DFT results

r2SCAN+rVV10 predicts that monoclinic Rb<sub>2</sub>MgUTe<sub>4</sub> (P2/m, #10) has a centroid of the occupied Te 5s PDOS (E<sub>F</sub> = 0) of -10.72 eV, a 5p-projected electron count per Te site in the occupied bands of 4.8 and a centroid of the occupied Te 5p PDOS (E<sub>F</sub> = 0) of -2.32 eV.

DFT-r2SCAN predicts that CeFe2P2 (I4/mmm, tetragonal) has a centroid of the occupied P 3p PDOS (E<sub>F</sub> = 0) of -4.65 eV.